Calculated properties

compound  space group  system  theory  remark  density of states N(E) averaged over approximately E<sub>F</sub> ± 0.4 eV [states/eV per atom]
trigonal ordered Sn<sub>0.25</sub>Ge<sub>0.625</sub>Si<sub>0.125</sub>  P3m1  P<sub>Ge</sub> (site 1 of 5), P doping level: 5%  r²SCAN  doubtful  0.148